formula	symmetry	system	method	remark	result
Zn2CdTe3	Cmc2_1	(100) surface plane, 19.7 Å thick	DFT-PBEsol	-	CBM depth below vacuum 3.8 eV
Ni2Pd3AuZn6	I4mm	-	DFT (LDA)	doubtful: it includes the strain energy of another functional's geometry	heat of formation -0.4 eV per atom
ordered Hf0.5Zr0.5O2	I4_1/amd	(110) surface plane, 3.6 Å thick	HSE12s	-	calculated E_gap 5.3 eV
SrSn2Se3	-	(010) film, about 11 Å thick (on the ordered crystal's own axes), with S for the outermost Se	optB88-vdW	-	calculated E_gap 1.0 eV
Hf5TaFe4	P4/mmm	(110) surface, 8.8 Å film	DFT (r2SCAN)	-	γ_surf 2.4 J m-2
YAgAl	P31m	Ni atom occupying an Ag lattice site (Ni(Ag)) (next to 6 Al and 3 Y), on 1 of 9 sublattice sites	hybrid DFT (HSE06)	-	DOS near EF (about ±0.4 eV) 0.480 states/eV per atom
WAl5	P6_322	Pb atom occupying an Al lattice site (Pb(Al)) (site 1 of 3), on 1 of 40 sublattice sites	DFT (LDA)	doubtful: it includes the strain energy of another functional's geometry	substitution energy E_sub 2.4 eV
ThP2S6	P4_2/m	neutral O in an interstitial position (O(i)), 36-atom cell, chemical potentials of the pure elements	DFT-PBEsol	-	ΔEf -2.1 eV